Crystal & Case & Functional & Remark & Result \\
\hline
amorphous mixed oxide of indium, gallium and zinc in the atomic proportions 1:3:2 & O atom (bonded to 1 In and 2 Zn; 2.23 Å from the defect) at interstitial H (charge -1; as a hydroxyl; nearest metals Ga at 2.4 Å, Ga at 2.7 Å, Ga at 2.7 Å, Zn at 2.7 Å and Zn at 2.7 Å) & DFT (r2SCAN) & such values missed their lab check; a learned potential made the glass; metals trap two of the electrons, and in HSE06 such forms are almost never as stable as charge +1; includes a lasting rearrangement of the glass & quadrupole coupling C_Q of ¹⁷O -2.31 MHz; field-gradient asymmetry η 0.32 \\
amorphous In-Ga-Zn oxide (In:Ga:Zn = 10:1:1) & O atom (bonded to 2 In and 1 Ga at 1.85 to 2.20 Å), defect-free, quenched sample 7 & HSE06 on r2SCAN geometries & such values missed their lab check; a learned potential made the glass & quadrupole coupling C_Q of ¹⁷O 5.55 MHz \\
amorphous In-Ga-Zn oxide (In:Ga:Zn = 3:1:1) & O atom (bonded to 3 In and 1 Zn; 3.92 Å from the defect) at an O vacancy (charge +2; the missing O was bonded to 3 In; nearest metals In at 2.2 Å, In at 2.5 Å, In at 3.1 Å, Ga at 3.5 Å and In at 3.5 Å) & LAK on r2SCAN geometries & such values missed their lab check; a learned potential made the glass & quadrupole coupling C_Q of ¹⁷O -2.36 MHz \\
amorphous gallium zinc oxide with an atomic Ga:Zn ratio of 2:1 & O atom (bonded to 2 Ga and 2 Zn; 2.91 Å from the defect) (the lower in coupling of 2 such) at an O vacancy holding one H (charge +1; as H on metal; the missing O was bonded to 3 Ga; nearest metals Ga at 1.6 Å, Ga at 2.7 Å, Ga at 3.2 Å, Ga at 3.4 Å and Zn at 3.4 Å) & HSE06 on r2SCAN geometries & such values missed their lab check; a learned potential made the glass & quadrupole coupling C_Q of ¹⁷O -4.11 MHz \\
amorphous indium gallium oxide with an atomic In:Ga ratio of 1:5 & O atom (bonded to 3 Ga; 3.82 Å from the defect) at an O vacancy holding one H (charge +1; as H on metal; the missing O was bonded to 3 Ga; nearest metals Ga at 1.8 Å, Ga at 1.9 Å, Ga at 2.2 Å, Ga at 3.6 Å and Ga at 3.8 Å) & LAK on r2SCAN geometries & such values missed their lab check; a learned potential made the glass & quadrupole coupling C_Q of ¹⁷O 4.81 MHz \\
amorphous mixed oxide of indium, gallium and zinc in the atomic proportions 2:3:1 & O atom (bonded to 3 In at 2.05 to 2.16 Å), defect-free, quenched sample 5 & HSE06 on r2SCAN geometries & such values missed their lab check; a learned potential made the glass & quadrupole coupling C_Q of ¹⁷O 4.31 MHz \\
amorphous indium gallium oxide with an atomic In:Ga ratio of 1:2 & O atom (bonded to 1 In and 2 Ga; 3.63 Å from the defect) at an O vacancy holding two H (charge +2; as one H on metal and a hydroxyl; the missing O was bonded to 1 In and 2 Ga; nearest metals Ga at 1.9 Å, In at 2.2 Å, Ga at 2.5 Å, Ga at 2.8 Å and Ga at 3.6 Å) & LAK on r2SCAN geometries & such values missed their lab check; a learned potential made the glass & quadrupole coupling C_Q of ¹⁷O 5.43 MHz \\
amorphous In-Zn oxide (In:Zn = 2:1) & O atom (bonded to 3 In; 3.11 Å from the defect) at an O vacancy holding one H (charge +1; as H on metal; the missing O was bonded to 3 In and 1 Zn; nearest metals In at 2.1 Å, In at 2.2 Å, In at 2.5 Å, Zn at 2.7 Å and In at 3.6 Å) & HSE06 on r2SCAN geometries & such values missed their lab check; a learned potential made the glass; includes a lasting rearrangement of the glass & quadrupole coupling C_Q of ¹⁷O 4.38 MHz \\
amorphous indium zinc oxide with an atomic In:Zn ratio of 5:1 & O atom (bonded to 3 In and 1 Zn; 3.52 Å from the defect) at interstitial H (charge +1; as a hydroxyl; nearest metals Zn at 2.5 Å, In at 2.6 Å, In at 2.6 Å, In at 3.0 Å and Zn at 3.2 Å) & DFT (r2SCAN) & such values missed their lab check; a learned potential made the glass & quadrupole coupling C_Q of ¹⁷O -3.18 MHz; field-gradient asymmetry η 0.79 \\
amorphous indium zinc oxide with an atomic In:Zn ratio of 1:2 & O atom (bonded to 1 In and 3 Zn; 3.57 Å from the defect) at an O vacancy (charge +2; the missing O was bonded to 2 In and 2 Zn; nearest metals Zn at 1.9 Å, In at 1.9 Å, Zn at 2.0 Å, In at 2.5 Å and Zn at 3.0 Å) & DFT (r2SCAN) & such values missed their lab check; a learned potential made the glass & quadrupole coupling C_Q of ¹⁷O -1.96 MHz; field-gradient asymmetry η 0.56 \\
amorphous mixed oxide of indium, gallium and zinc in the atomic proportions 1:2:1 & O atom (bonded to 1 In and 2 Ga; 3.32 Å from the defect) at interstitial H (charge -1; as a hydroxyl; nearest metals In at 2.6 Å, In at 2.6 Å, Ga at 2.7 Å, Ga at 2.8 Å and Ga at 3.0 Å) & HSE06 on r2SCAN geometries & such values missed their lab check; a learned potential made the glass; metals trap two of the electrons, and in HSE06 such forms are almost never as stable as charge +1; includes a lasting rearrangement of the glass & quadrupole coupling C_Q of ¹⁷O 5.24 MHz \\
amorphous mixed oxide of indium, gallium and zinc in the atomic proportions 1:4:1 & O atom (bonded to 1 Ga and 2 Zn; 3.79 Å from the defect) at interstitial H (charge -1; as a hydroxyl; nearest metals Zn at 2.4 Å, Ga at 2.5 Å, In at 2.6 Å, Zn at 2.7 Å and Zn at 2.7 Å) & DFT (r2SCAN) & such values missed their lab check; a learned potential made the glass; it may ionize in a larger cell; metals trap two of the electrons, and in HSE06 such forms are almost never as stable as charge +1 & quadrupole coupling C_Q of ¹⁷O 4.75 MHz; field-gradient asymmetry η 0.49 \\
amorphous indium gallium oxide with an atomic In:Ga ratio of 2:1 & O atom (bonded to 4 In; 3.34 Å from the defect) at an O vacancy (charge 0; the missing O was bonded to 3 In; nearest metals In at 1.6 Å, In at 1.9 Å, In at 2.3 Å, In at 3.3 Å and In at 3.5 Å) & HSE06 on r2SCAN geometries & such values missed their lab check; a learned potential made the glass & quadrupole coupling C_Q of ¹⁷O 2.73 MHz \\
amorphous mixed oxide of indium, gallium and zinc in the atomic proportions 2:1:2 & O atom (neighbours Ga at 1.84 Å (which has 4 O), Zn at 1.99 Å (3 O), In at 2.14 Å (5 O); 2.62 Å from the defect) at an O vacancy with one H 2.3 Å away (charge -1; as H on metal; the missing O was bonded to 2 In and 1 Zn; the metals nearest to the vacant site are In at 1.6 Å, In at 1.8 Å, Zn at 2.3 Å, Zn at 2.8 Å and Zn at 3.3 Å) & DFT (r2SCAN) & such values missed their lab check; a learned potential made the glass; metals trap two of the electrons, and in HSE06 such forms are almost never as stable as charge +1 & quadrupole coupling C_Q of ¹⁷O 4.71 MHz; field-gradient asymmetry η 0.78 \\
amorphous mixed oxide of indium, gallium and zinc in the atomic proportions 3:2:1 & O atom (bonded to 2 In and 1 Zn; to 3 In and 1 Zn without the defect; 3.96 Å from the defect) at an O vacancy holding one H (charge -1; as H on metal; the missing O was bonded to 2 In and 1 Ga; nearest metals Ga at 1.9 Å, In at 2.3 Å, In at 2.3 Å, In at 3.3 Å and In at 3.5 Å) & LAK on r2SCAN geometries & such values missed their lab check; a learned potential made the glass; it may ionize in a larger cell; metals trap two of the electrons, and in HSE06 such forms are almost never as stable as charge +1 & quadrupole coupling C_Q of ¹⁷O 4.47 MHz \\
amorphous gallium zinc oxide with an atomic Ga:Zn ratio of 1:1 & O atom (bonded to 1 Ga and 3 Zn; 3.63 Å from the defect) at interstitial H (charge -1; as H on metal; nearest metals Zn at 1.7 Å, Ga at 1.8 Å, Zn at 2.6 Å, Ga at 2.7 Å and Zn at 2.7 Å) & HSE06 on r2SCAN geometries & such values missed their lab check; a learned potential made the glass; usually not the lowest form at this charge & quadrupole coupling C_Q of ¹⁷O -3.81 MHz \\